First-principles data

Li2BiNbO6 (R-3) by DFT-PBEsol (remark: doubtful) -> hole mass (harmonic mean over directions) 2.083 m_e
ZrSn3Se8 (P-3m1), +1.5% biaxial strain in the (0001) plane, other dimensions held by DFT (LDA) -> computed smallest direct gap 0.450 eV
Gd2Cu3Ga5 (Ibam) by PBE+U -> largest spin moment on one atom 6.930 μB
ordered Sc0.5In0.5N (C2/m) by DFT-PBE (remark: doubtful) -> hole mass (harmonic mean over directions) 0.623 m_e
HfMo2N3 (P-3m1) by PET-OMat-S (machine-learned potential) -> bulk modulus 291 GPa
HfTaSe4 (P-3m1), +2.4% shear strain between [11-20] and [0001] by rev-vdW-DF2 -> mean distance to the nearest neighbour 2.637 Å, shortest distance from Ta to its first shell of neighbours 2.626 Å, longest distance from Ta to its first shell of neighbours 2.630 Å
In2NP (P-6m2) by rVV10 -> formation energy 0.59 eV per atom
Nb4AlTe8 (F-43m), +3% biaxial strain in the (111) plane by DFT-PBEsol -> volume 27.0 Å³ per atom
YLuO3 (P3m1) by SevenNet-l3i5 (machine-learned potential) -> volume 13.3 Å³ per atom
LiSbBr4 (R-3m) by PBE+D3(BJ) -> formation energy -0.85 eV per atom
PdPt2NiSi4 (Pm) by DFT-PBEsol -> volume 14.1 Å³ per atom
TaAg3 (Pm-3m) by LAK -> density of states within about 0.2 eV of the Fermi level 1.638 states/eV per atom